Computed values

When BaCdCu₂P₂ (P3̄m1, No. 164) is calculated with HSE06, the elastic modulus C44 is 26.90 GPa, the Voigt-Reuss-Hill Poisson ratio ν_VRH is 0.316, the polycrystalline longitudinal sound velocity is 4.363 km s⁻¹, the transverse acoustic velocity vT in polycrystalline form is 2.264 km s⁻¹ and the θD from elastic constants is 280.2 K.
When ordered NaGaSe₁.₅Te₀.₅ (C2, No. 5) is calculated with PET-OMat-S (machine-learned potential), the lowest Γ-point phonon frequency excluding acoustic modes (imaginary reported as negative) is 43.85 1/cm.